| Crystal | System | Functional | Remark | ¹⁷O quadrupolar coupling constant C_Q [MHz] |
|---|---|---|---|---|
| a-InGaZnO4 | O atom (bonded to 1 In, 1 Ga and 1 Zn; 3.85 Å from the defect) at an O vacancy holding two H (charge 0; as two H on metals; the missing O was bonded to 2 In and 1 Zn; nearest metals In at 2.0 Å, In at 2.4 Å, Zn at 3.2 Å, Ga at 3.3 Å and Ga at 3.6 Å) | HSE06 on r2SCAN geometries | such values missed their lab check; a learned potential made the glass | 5.08 |